Calculated properties

crystal & system & method & remark & emission linewidth at 0 K for hole capture by the +1 charge state [eV] \\
\hline
baddeleyite-type HfO$_{2}$ & hafnium-site tungsten, total spin moment of 0 μB in the +2 charge state and 1 μB in the +1 charge state & HSE06 & the host also self-traps holes; such values missed their lab check & 0.53 \\